DFT results

[HSE06-D3(BJ)//r2SCAN+rVV10] clean Si(001) 2×1 surface, four-dimer cell, reaction SiH3CH3(g) → SiH2CH3* + H* (dissociative adsorption) at the two atoms of one dimer (bare Si and bare Si), 1.18 nm² supercell (remark: r2SCAN+rVV10 missed its lab check on barriers): barrier height referenced to the adsorbed state = 0.34 eV, transition state energy with respect to the isolated reactants = -0.40 eV, reverse activation energy = 2.03 eV, E_a,overall (largest energy increase from any state to a later one) = 0.34 eV
[ωB97M-V//r2SCAN+rVV10 with a CCSD(T) cluster correction] α-cristobalite SiO2(101) with 4.9 Q3 silanols (single Si-OH) per nm², reaction O-InMe2* + H2O + H2O → O-InMe(OH)* + CH4 + H2O (co-reactant's ligand exchange; following O-H* + InMe3 → O-InMe2* + CH4; the grafted In is bonded to one O and one OH of the surface), 1.63 nm² supercell (remark: r2SCAN+rVV10 missed its lab check on barriers): barrier height referenced to the adsorbed state = 1.41 eV, transition state energy with respect to the isolated reactants = 0.18 eV, reverse barrier height with respect to the products in their adsorbed state = 2.05 eV, maximum uphill energy along the full pathway through desorption, from any state to any later one = 1.41 eV